First-principles data

crystal	symmetry	case	theory	remark	result
CaS7SbY6	No. 216	-	r2SCAN	-	net magnetization 0.0 μB per atom
Li3Nb3MoRu4Ge4	R3m	temperature: 300	Boltzmann equation in r²SCAN	without scattering by electrons	Tr(κ_L)/3 (r2SCAN, T = 300 K) 18.0 W/mK; κ_lat along the lowest-conductivity axis (T = 300 K, BTE, r²SCAN) 17.67 W/mK; max/min LTC anisotropy at room temperature (DFT-r2SCAN + BTE) 1.06
BiMg2O4	Fd-3m	-	r2SCAN	-	D_calc 6.19 g/cc; decomposition energy (negative if stable) 59 meV/atom; cohesive energy 4.55 eV per atom; total DOS at the Fermi energy 0.05 per eV per atom
NaCa3Bi2N4	Pmmm	-	r2SCAN	-	G 19 GPa; elastic modulus (E) 48 GPa